DFT results

1. Ta2MgCa3N6 [No. 12]: r²SCAN shear modulus 130 GPa, Young's modulus 312 GPa